Within DFT-HSE06, a Ba-on-Hf substitution in baddeleyite-type HfO$_{2}$ (charge -1, spin 1/2, about C1 symmetry, nucleus: Hf with 7 O at 2.02 to 2.32 Å, 2.12 Å from the atom with the most spin) (remark: this charge is never the stable one) is found to have a local spin population from Voronoi analysis of 0.002 electrons and a d-orbital spin population in the atom's PAW sphere of 0.001 electrons.
gaseous MoO2(acac) (name: (acetylacetonato)dioxomolybdenum) was studied in G0W0@ωB97X-D3(BJ)//ωB97X-D3(BJ) (remark: not checked against measurements), where its ionisation energy of occupied level 1, counted from the highest, degenerate levels grouped equals 7.8 eV, its ionisation energy of occupied level 2, counted from the highest, degenerate levels grouped equals 9.9 eV, its ionisation energy of occupied level 3, counted from the highest, degenerate levels grouped equals 10.4 eV, its ionisation energy of occupied level 4, counted from the highest, degenerate levels grouped equals 10.8 eV, its ionisation energy of occupied level 5, counted from the highest, degenerate levels grouped equals 11.1 eV and its ionisation energy of occupied level 6, counted from the highest, degenerate levels grouped equals 11.5 eV.
Within r2SCAN on r2SCAN+rVV10 geometries, a freestanding Hf$_{0.5}$Zr$_{0.5}$O$_{2}$ membrane with (001) faces and 6 cation layers, derived from the polar oIII polymorph (Pca2_1) (polarization along c, alternating Hf and Zr planes, 1×2 surface cell, 2 × (OH⁻ on +P, H⁺ on −P), 2 Dy on Hf sites and 1 O vacancy per 53 Å² cell, dopants mid-film) (remark: not checked against measurements; includes the doped film's leaving its phase; includes a move of the O vacancy to the surface) is found to have a dopant solution energy per Dy atom, bixbyite Dy$_{2}$O$_{3}$ consumed and monoclinic HfO$_{2}$ released of -0.368 eV per Dy.
A pair made of Li at an interstitial site and a Mg-on-Si substitution in α-quartz SiO$_{2}$ (net spin moment: 1 μB for charge +2, 2 μB for charge +1, metastable defect configuration for charge +1) was studied in HISS (remark: it has rearranged away from the named sites; the same atoms are lower as another defect; a lower electronic state was found; such values missed their lab check), where its vertical transition energy for radiative electron capture, initial charge state +2 equals 2.08 eV and its vertical photoionisation energy for hole release from charge state +2 equals 6.90 eV.
RuCl4* on Al-precovered Ru(0001), 13.8 Al nm⁻² (1.02 nm² cell) was studied in RPBE//rev-vdW-DF2 (remark: the same calculation in rev-vdW-DF2 missed its lab check on clean surfaces), where its adsorption energy E$_{ads}$ (negative = bound) equals -4.18 eV.
A free-standing 0.79 nm thick (10-10) film of NbSi$_{2}$ (space group P6$_{2}$22) (11-layer slab, Si-terminated on both sides, outermost Si–Si interlayer spacing 0.66 Å before relaxation, transport along [0001] at 300 K) was studied in PBEsol + non-self-consistent spin-orbit coupling on rescaled r2SCAN geometries (remark: not checked against measurements), where its ballistic Landauer conductance per width equals 3.92 G₀/nm, its ballistic conductance normalised to cross-sectional area equals 0.388 ×10¹⁵ S/m², its ballistic G/A as a fraction of the bulk value equals 1.11 and its electrical conductivity normalized to the bulk value for the same constant relaxation time equals 0.510.
A free-standing 1.08 nm thick (0001) film of Os (space group P6$_{3}$/mmc) (5 atomic layers thick, top surface covered by an ordered hydrogen overlayer at 7.7 atoms nm⁻², T = 300 K, current ∥ [1-100]) was studied in PBEsol + non-self-consistent spin-orbit coupling on rescaled r2SCAN geometries (remark: not checked against measurements), where its width-normalized ballistic conductance at ΔE$_{F}$ = -0.2 eV equals 17.1 G₀/nm, its width-normalized ballistic conductance at ΔE$_{F}$ = -0.1 eV equals 17.4 G₀/nm, its width-normalized ballistic conductance at ΔE$_{F}$ = +0.1 eV equals 18.3 G₀/nm and its width-normalized ballistic conductance at ΔE$_{F}$ = +0.2 eV equals 18.4 G₀/nm.
Pt on Mo's site at the ⟨100⟩ edge dislocation in Mo (space group Im-3m) (Burgers vector ⟨100⟩, line along ⟨011⟩, glide plane (011), one defect per 8.9 Å of line) was studied in DFT-PBEsol, where its shortest interatomic distance to Pt in the bulk crystal equals 2.76 Å and its Löwdin atomic charge on Pt (bulk) equals 0.33 e.
Within BEEF-vdW on rescaled rev-vdW-DF2 geometries, inward diffusion of S at the Nb(110) surface (1.6 S atoms/nm², from its most stable site on the surface to that up to 2.15 Å deep) (remark: not checked against measurements) is found to have a ZPE-uncorrected overall barrier of 2.86 eV.
Within PBEsol ΔSCF on r2SCAN+rVV10 geometries, a Cl atom (bonded to 3 Ti of the surface) of the adsorbed product of the step MoCl5 → MoCl4* + Cl* on adsorbate-free Ti (0001) facet (θ = 0.84 nm⁻²) (remark: its lab check passed, but had no case like this; the product may have lower forms) is found to have an E$_{B}$(Cl 2p3/2) (E$_{F}$ = 0, calibrated to one experimental line) of 199.65 eV.
ZrHCpCl2 adsorbed on Al-terminated D023-ZrAl3(110) was studied in optB88-vdW//rev-vdW-DF2 (remark: the same calculation in rev-vdW-DF2 missed its lab check), where its formation energy relative to Zr(s), CH$_{4}$(g), HCl(g) and H$_{2}$(g) equals -0.59 eV.
Within DFT-HSE06, a pair made of a Si-on-Ga substitution and a Li-on-Ga substitution in GaN (lowest formation energy configuration for each q) (remark: its two charges lie on unlike sites or axes; not checked against measurements) is found to have a (+1/0) charge transition level above the VBM at -1.5% hydrostatic volume change of 0.238 eV, a (+1/0) charge transition level above the VBM at +1.5% hydrostatic volume change of 0.276 eV, a (+1/0) charge transition level above the VBM at -2% biaxial strain in the (001) plane of 0.155 eV, a (+1/0) charge transition level above the VBM at +2% biaxial strain in the (001) plane of 0.241 eV, a (+1/0) charge transition level above the VBM at -1% strain under uniaxial stress along [100], most favorable defect orientation of 0.227 eV and a (+1/0) charge transition level above the VBM at +1% strain under uniaxial stress along [100], most favorable defect orientation of 0.271 eV.
the gas-phase abstraction BBr3 + GeH3 → BBr2 + GeH3Br was studied in ωB97X-D3(BJ), where its bond length r(B–Br) (reactant 1, reacting bond) equals 1.89 Å, its Mayer bond order (MBO) of the reactive B–Br bond in the first reactant equals 1.38 and its net charge on the B atom in reactant 1 by Hirshfeld partitioning equals 0.09 e.
An O atom (bonded to 1 Ga and 2 Zn; 3.09 Å from the defect) at an O vacancy (charge +2; the missing O was bonded to 2 Ga and 1 Zn; nearest metals Ga at 2.0 Å, Ga at 2.1 Å, Zn at 2.5 Å, Ga at 3.3 Å and Ga at 3.4 Å) in amorphous Ga-Zn oxide (Ga:Zn = 1:1) was studied in DFT-r2SCAN (remark: not checked against measurements; a learned potential made the glass; without the cell's charged background, about 0.2 eV higher per unit of positive charge; with the core hole its sign may differ), where its O 1s binding energy shift in the initial-state approximation, relative to the O mean in the pristine film equals -0.03 eV and its initial-state chemical shift of the O 1s XPS binding energy from the same atom's defect-free value equals 0.32 eV.
Within DFT-r2SCAN, a pair made of a native O interstitial and a Ge-on-Zr substitution in baddeleyite (ZrO$_{2}$) (charge +2, at a 3-fold site of O, C1 symmetry, local vibrational mode: the 2nd highest of 2, mainly a stretch of O-O) (remark: its lab check passed, but had no case like this; may lie within the host's longitudinal optical band) is found to have a harmonic frequency of 832 cm-1.
Within PBE0-D3(BJ)/SMD//B3LYP-D4, the aqueous oxidation of the Si-Si bond of SiH2-SiH2 in the ring SiH2(SiH2)4 (a cluster model of amorphous silicon) by peracetic acid (3 further explicit waters, etchant at 1 mol/L, multistep oxidation) (remark: this method missed its lab check) is found to have an activation free energy at 25 °C (largest rise from the reactants or any earlier minimum) of 99.2 kJ/mol and a log10 of the Eyring rate constant per bond (s⁻¹) at 25 °C and 1 M etchant of -4.6.
Within DFT (LDA), La/F co-substituted polar orthorhombic Hf$_{0.5}$Zr$_{0.5}$O$_{2}$, La at 3.12% of the cation sublattice and F at 1.56% of the anion sublattice (0 GPa, one Zr$_{16}$Hf$_{15}$LaO$_{63}$F quasirandom supercell, lowest of the unconstrained ferroelectric switching paths found, 32 formula units) (remark: not checked against measurements) is found to have a ferroelectric switching energy barrier of 50.8 meV per formula unit.
Within HSE06 on r2SCAN geometries, P-4m2 InAlP$_{2}$ with 6.8×10²⁰ Cd atoms/cm³ occupying 6.25% of the Al positions (ordered alloy phase, periodic dopants in the neutral charge state, undoped r2SCAN lattice vectors, spin-orbit effects omitted) (remark: not checked against measurements) is found to have a rigid-band Fermi energy measured downward from the valence band edge of the dopant-free host at matched hole density of 0.219 eV and a rigid-band density of states at the Fermi level of the undoped host at the same hole concentration of 6.5e+21 per eV per cm³.
Within optB88-vdW//rev-vdW-DF2, the reaction Ir(EtCp)(cod)* → Ir(cyclo[C(CHCH3)CHCHCHCH])(cod)* + H* on Ir(211) precovered with 7.7 CO per nm² (1.82 nm² cell, cod: 1,5-cyclooctadiene) (remark: the same calculation in rev-vdW-DF2 missed its lab check on clean surfaces' barriers; the clean surface was searched harder than the layer; it binds differently on the clean surface) is found to have a transition-state energy relative to that on the clean surface, both referenced to the gas phase of 1.95 eV.
Within r2SCAN with semicore states, the 108 O atoms in amorphous In-Ga oxide (In:Ga = 1:1) (defect-free, quenched sample 6) (remark: such values missed their lab check; a learned potential made the glass) is found to have an overall mean magnitude of the ¹⁷O NMR quadrupolar coupling C_Q of 3.92 MHz, a mean abs(C_Q) of ¹⁷O (74 sites, O–metal CN = 3) of 4.61 MHz and a mean abs(C_Q) of ¹⁷O (34 sites, O–metal CN = 4) of 2.44 MHz.
the transition state of the gas-phase silylation Ta(N(CH3)2)5 + Si2H6 → Ta(N(CH3)2)4(SiH3) + SiH3N(CH3)2 (singlet path) was studied in ωB97X-D3(BJ), where its breaking Ta–N bond length equals 2.27 Å, its Mayer bond order of the scissile tantalum–nitrogen bond equals 0.45, its silicon–silicon separation in the breaking bond equals 2.39 Å, its breaking-bond Si-Si bond order (Mayer) equals 0.83, its d(Ta–Si) of the forming bond equals 3.17 Å and its Mayer bond order of the forming Ta-Si bond equals 0.26.
lead-doped Si$_{3}$Ge (P-4m2) with [Pb_Ge] = 1.5×10²¹ cm⁻³ (12.5% of that sublattice) (ordered alloy phase, periodic dopants in the neutral charge state, undoped r2SCAN lattice vectors, spin-orbit effects omitted) was studied in TASK on r2SCAN geometries (remark: not checked against measurements), where its conduction band velocity normalized to the undoped band's at the level one electron per dopant would reach (corrected for the dopant array's band folding) equals 1.02, its unfolded CB spectral weight at E$_{F}$ assuming 1 e⁻ per dopant equals 96 %, its Pb contribution to the conduction band at the energy reached by filling it with one electron per dopant equals 6.1 % and its percentage contribution of the replaced atom to the undoped conduction band, at the level it would fill to if each dopant gave one electron equals 4.5 %.
Within HSE06 ΔSCF, a Hf atom (bonded to 5 O at 1.94 to 2.12 Å; 3.2 Å from the defect's centre; 1.4 Å into the amorphous HfO2 from the interface) at an O vacancy with added 2 H (charge +4; 0.3 Å into the amorphous HfO2 from the interface) in a stack of amorphous HfO2 on amorphous SiO2 (remark: atoms' shifts narrowly missed their lab check; one small model of the interface; includes a wider rearrangement of the stack; an unsure alignment; the passivant doesn't stay bonded at the defect; the frozen core made Hf's shifts 21% too large in test molecules) is found to have a Hf 4f BE shift vs. the same atom without the defect of 1.47 eV.
ZB Zn$_{0.67}$Mg$_{0.33}$O containing indium dopants on 4.17% of cation sites and compensating cation vacancies at a site fraction of 2.08% (stress-free, Zn$_{29}$Mg$_{16}$In$_{2}$O$_{48}$ SQS supercell, one configuration) was studied in r2SCAN+rVV10, where its Q$_{Bader}$(Zn), mean equals 1.27 e, its Q$_{Bader}$(Mg), mean equals 1.73 e, its Q$_{Bader}$(In), mean equals 1.81 e and its Q$_{Bader}$(O), mean equals -1.42 e.
interstitial H near the interface of h-BN on monolayer WSe2 (3.3 Å into the h-BN from interface 2, bonded to 1 N at charge +1, bonded to 2 B at charge -1) was studied in HSE06+D3(BJ) (remark: one site in one model), where its net spin polarization N↑ − N↓ in charge state +1 equals 0.00 μ_B, its nearest-neighbor distance of the H atom, to N, charge state +1 equals 1.036 Å and its intrinsic atomic orbital (IAO) partial charge of H in charge state +1 equals 0.36 e.
Cr on Sn's site in rutile SnO2 (space group P42/mnm) (charge 0, spin 1, about D2h symmetry, nucleus: O with 1 Cr at 1.93 Å and 2 Sn at 2.11 Å, 1.93 Å from the atom with the most spin, mean of 2 alike) was studied in PBEsol on HSE06 geometries, where its isotropic part of the ¹⁷O hyperfine tensor equals 3.75 MHz, its anisotropic ¹⁷O hyperfine coupling constant b (A∥ = a + 2b) equals 2.73 MHz, its oxygen-17 quadrupole coupling constant (QCC) equals 4.50 MHz and its local spin population from Voronoi analysis equals -0.035 electrons.
Within r2SCAN+rVV10//rev-vdW-DF2, HfF4 adsorbed on Hf/N-terminated HfN(100) (remark: the same calculation in rev-vdW-DF2 missed its lab check on binding energies) is found to have a harmonic Gibbs free energy of adsorption at 10 Pa and 200 °C of -2.65 eV, a harmonic Gibbs free energy of adsorption at 10 Pa and 300 °C of -2.38 eV and a harmonic Gibbs free energy of adsorption at 10 Pa and 400 °C of -2.12 eV.
CH$_{3}$O(ads) → CH$_{3}$(ads) + O(ads) on Si-terminated Mo$_{5}$Si$_{3}$(110) was studied in RPBE//rev-vdW-DF2, where its E$_{a}$ from the adsorbed reactant equals 1.29 eV.
Within PBEsol ΔSCF on r2SCAN+rVV10 geometries, a surface N atom (bonded to 4 Al; 0.1 Å below the adsorbate-free surface's top heavy atom) beside reacted MoF6 (split into F4Mo (on Al and N) and 2 × F (on Al)) on clean AlN(10-10) (θ = 1.08 nm⁻²) (remark: its lab check passed, but had no case like this; other products may be lower) is found to have an E$_{B}$(N 1s) (adsorbate-free surface E$_{vac}$ = 0, calibrated to one experimental line) of 401.19 eV and a N 1s core-level shift with respect to the substrate line of -0.16 eV.
The reaction SiH3* + H* → SiH2* + H2(g) (elimination from an adsorbed fragment; the group's H leaves with the other site's H) at neighbouring atoms of two dimers in one row (Ge-SiH3 and Ge-H) on otherwise H-passivated Ge(001)-2×1 surface (2.56 nm² supercell) was studied in transition-state theory on HSE06-D3(BJ)//r2SCAN+rVV10 (remark: not checked against measurements), where its log10[k(300 °C)/s⁻¹] equals -5.9, its log10[k(400 °C)/s⁻¹] equals -2.7 and its log10[k(500 °C)/s⁻¹] equals -0.4.
Within ωB97M-V without VV10//ωB97X-D3(BJ), gaseous CoEt(CO)4 (name: tetracarbonyl(ethyl)cobalt) (remark: not checked against measurements) is found to have a mean static electronic polarisability of 17.0 Å3.
A Zr atom (bonded to 1 H at 1.97 Å and 6 O at 2.04 to 2.25 Å; bonded to the added H; 2.9 Å into the amorphous ZrO2 from the interface) at interstitial H (charge -1; 2.0 Å into the amorphous ZrO2 from the interface) in a stack of bilayer of a-ZrO$_{2}$ on top of a-Al$_{2}$O$_{3}$ was studied in PBEsol ΔSCF on HSE06 geometries (remark: atoms' shifts narrowly missed their lab check; one small model of the interface), where its Zr 3d binding energy shift relative to the average inside the defect-free amorphous ZrO$_{2}$ equals -0.48 eV, its Zr 3d initial-state shift with respect to the average binding energy in the interior of the amorphous ZrO$_{2}$ without the defect equals -0.45 eV and its Zr 3d CLS, screening part (ref. mean line inside defect-free a-ZrO$_{2}$) equals -0.03 eV.